Simulation summary

the gas-phase dissociative electron attachment e⁻ + AsH2Cl → AsHCl + H⁻ | CCSD(T)//ωB97X-D3(BJ) (remark: not checked against measurements) | thermochemical reaction threshold ΔE(0 K): 2.22 eV
ScNi2Ga (Fm-3m), averaged over orientations, single crystal with fully diffuse surfaces | RPBE + a Boltzmann size-effect model (remark: not checked against measurements; its bulk resistivity comes from a calculation that missed its lab check) | square-wire resistivity at 295 K and 5 nm linewidth: 40.0 μΩ·cm | square-wire resistivity at 295 K and 10 nm linewidth: 30.1 μΩ·cm | square-wire resistivity at 295 K and 20 nm linewidth: 25.4 μΩ·cm | square-wire resistivity at 295 K and 50 nm linewidth: 22.8 μΩ·cm